Calculated properties

Formula; Symmetry; Functional; Bulk modulus [GPa]
monoclinic palladium phosphide PdP4; P2_1/c, no. 14; r²SCAN; 95